DFT results

| Crystal | Symmetry | Functional | Remark | Energy of mixing from HgHBr and CdHBr in the P1 structure [meV/atom] |
|---|---|---|---|---|
| triclinic CdHg3H4Br4 | P1, #1 | HSE06 | doubtful: it includes the strain energy of another functional's geometry | -18.73 |